Computed values

According to r²SCAN+rVV10, the cubic RuAl (110)/monoclinic Lu$_{2}$WO$_{6}$ (001) interface (remark: this method failed a lab check: work of separation) has an ideal work of separation of 2.34 J/m^2.
At the r²SCAN+rVV10 level, P4/mmm CoPt(100) on Im-3m Nb(110) shows an ideal work of separation of 5.28 J/m^2, a closest atomic contact across the interface of 2.63 Å and a contact potential difference Φ(film) − Φ(substrate) of 0.04 eV.
At the r²SCAN+rVV10 level, the cubic BaO (100)/hexagonal WS$_{2}$ (0001) interface shows an ideal work of separation of 0.45 J/m^2, a closest atomic contact across the interface of 3.47 Å and an interfacial dipole energy of -1.31 eV.
At the r²SCAN+rVV10 level, P21/c As2S3(010) on P-3m1 Ge2Sb2Te5(0001) shows an ideal work of separation of 0.28 J/m^2, a closest atomic contact across the interface of 3.44 Å and an interfacial dipole energy of 0.13 eV.
According to r²SCAN+rVV10, Fm-3m Pt(110) on Im-3m W(110) has an ideal work of separation of 5.53 J/m^2, a closest atomic contact across the interface of 2.56 Å and a contact potential difference Φ(film) − Φ(substrate) of 0.51 eV.
According to r²SCAN+rVV10, the tetragonal AlInP$_{2}$ (100) [zincblende (110)]/cubic CuBr (110) interface has a work of separation W$_{sep}$ of 1.21 J/m^2, a minimum atom–atom separation across the interface of 2.17 Å and a dipole at the interface of 0.23 eV.
At the r²SCAN+rVV10 level, Pb (001) on a ZnO (10−10) substrate (remark: this method failed a lab check: a work of adhesion's change between two substrates) shows an ideal work of separation of 0.77 J/m^2, a work of adhesion (capped at twice the metal surface energy) of 0.77 J/m^2 and a contact angle of 49 deg.
At the r²SCAN+rVV10 level, R-3m Bi2Se3(0001) on I41/amd YVO4(100) shows an ideal work of separation of 0.29 J/m^2, a closest atomic contact across the interface of 3.01 Å and an interfacial dipole energy of -0.13 eV.
According to r²SCAN+rVV10, the chalcopyrite AgInTe$_{2}$ (110)/cubic SnTe (110) interface has an ideal work of separation of 0.61 J/m^2, a closest atomic contact across the interface of 2.84 Å and an interfacial dipole energy of 0.10 eV.
At the r²SCAN+rVV10 level, the trigonal HfSe$_{2}$ (0001)/tetragonal BaTe$_{2}$ (112) interface shows an ideal work of separation of 0.35 J/m^2, a closest atomic contact across the interface of 3.34 Å and an interfacial dipole energy of 0.89 eV.
According to r²SCAN+rVV10, the cubic AuZn (100)/orthorhombic PbO (100) interface (remark: this method failed a lab check: work of separation) has an ideal work of separation of 0.66 J/m^2.
At the r²SCAN+rVV10 level, the tetragonal CdZnTe$_{2}$ (001) [zincblende (100)]/cubic Li$_{2}$Se (110) interface shows an ideal work of separation of 0.47 J/m^2, a closest atomic contact across the interface of 2.48 Å and an interfacial dipole energy of 0.75 eV.
According to r²SCAN+rVV10, the full-Heusler Co$_{2}$FeAl (111)/cubic K$_{2}$SnCl$_{6}$ (111) interface (remark: this method failed a lab check: work of separation) has an ideal work of separation of 1.58 J/m^2.
At the r²SCAN+rVV10 level, the rhombohedral KNdS$_{2}$ (0001)/rhombohedral BaSiF$_{6}$ (11-20) interface shows an ideal work of separation of 0.25 J/m^2, a closest atomic contact across the interface of 2.63 Å and an interfacial dipole energy of -0.39 eV.
At the r²SCAN+rVV10 level, the CaF2-type NiSi$_{2}$ (110)/hexagonal MoTe$_{2}$ (0001) interface (remark: this method failed a lab check: work of separation) shows an ideal work of separation of 0.42 J/m^2.
According to r²SCAN+rVV10, the monoclinic TiO (20-1)/orthorhombic perovskite BaTiO$_{3}$ (100) interface (remark: this method failed a lab check: work of separation) has an ideal work of separation of 3.25 J/m^2.
According to r²SCAN+rVV10, the cubic ZrB$_{12}$ (100)/C49 HfGe$_{2}$ (010) interface has an ideal work of separation of 3.25 J/m^2, a closest atomic contact across the interface of 2.30 Å and a contact potential difference Φ(film) − Φ(substrate) of 1.12 eV.
At the r²SCAN+rVV10 level, the cubic InP (110)/tetragonal AlGaAs$_{2}$ (100) [zincblende (110)] interface shows an ideal work of separation of 1.93 J/m^2, a closest atomic contact across the interface of 2.35 Å and an interfacial dipole energy of -0.06 eV.
According to r²SCAN+rVV10, the cubic PbS (100)/hexagonal perovskite Ba$_{5}$Ta$_{4}$O$_{15}$ (0001) interface has an ideal work of separation of 0.53 J/m^2, a closest atomic contact across the interface of 2.53 Å and an interfacial dipole energy of 1.42 eV.
At the r²SCAN+rVV10 level, the orthorhombic La$_{2}$TiO$_{5}$ (010)/orthorhombic SiSe$_{2}$ (110) interface shows an ideal work of separation of 0.35 J/m^2, a closest atomic contact across the interface of 2.87 Å and an interfacial dipole energy of -0.27 eV.
At the r²SCAN+rVV10 level, the tetragonal CuAlSe$_{2}$ (110)/monoclinic PbTi$_{3}$O$_{7}$ (100) interface shows an ideal work of separation of 0.92 J/m^2, a closest atomic contact across the interface of 1.73 Å and an interfacial dipole energy of 1.19 eV.
At the r²SCAN+rVV10 level, the hexagonal AgCoO$_{2}$ (0001)/hexagonal BN (0001) interface shows an ideal work of separation of 0.54 J/m^2, a closest atomic contact across the interface of 2.56 Å and an interfacial dipole energy of 1.42 eV.
At the r²SCAN+rVV10 level, the tetragonal AgTaF$_{6}$ (001)/tetragonal Sr$_{4}$As$_{2}$O (001) interface shows an ideal work of separation of 1.18 J/m^2, a closest atomic contact across the interface of 2.40 Å and an interfacial dipole energy of 0.17 eV.
According to r²SCAN+rVV10, Fdd2 Sr3As4(010) on Pm-3m CsPbCl3(110) has an ideal work of separation of 0.84 J/m^2, a closest atomic contact across the interface of 2.78 Å and an interfacial dipole energy of -1.08 eV.